Calculations on Gd on Si's site in HfSiO4 in I41/amd with DFT (r2SCAN) yield a distance from the Gd atom to its nearest neighbour, O (charge 0) of 2.05 Å, a displacement of the Gd atom from the lattice site (charge 0) of 0.61 Å, a distance from the Gd atom to its nearest neighbour, O (charge -1) of 2.06 Å and a displacement of the Gd atom from the lattice site (charge -1) of 0.55 Å.